Simulation summary

Ti2CaO4 (No. 63), point defect Bi_Ca, 1 out of 6
functional: MACE-MPA-0 (machine-learned potential)
ΔE_sub: 6.1 eV

Al2WV3C2 (No. 156), (11-20) surface, thickness t = 5.8 Å
functional: GGA-PBEsol
γ_surf: 3.1 J m⁻²

BiZr6Sb (No. 200), neutral point defect Bi_Sb, 32-atom supercell
functional: MVS
mean density of states in a window of roughly ±0.4 eV centred on EF: 1.225 states/eV per atom

aluminium nitride (No. 216), point defect Zn_Al, 1 out of 27
functional: GGA-PBEsol
ΔE_sub: 4.5 eV